First-principles data

In3Cl2I [P-6m2] by PBE → crystallographic density D_x 4.103 g/cm3, average distance from each atom to its closest neighbor 3.280 Å, cell parameter a 4.553 Å, unit cell dimension c 12.22 Å, mean radius of the first coordination shell around the indium site 3.378 Å